## Ba2MnZn2P2O2 [#139]
HSE06 results
formation energy: -1.5 eV/atom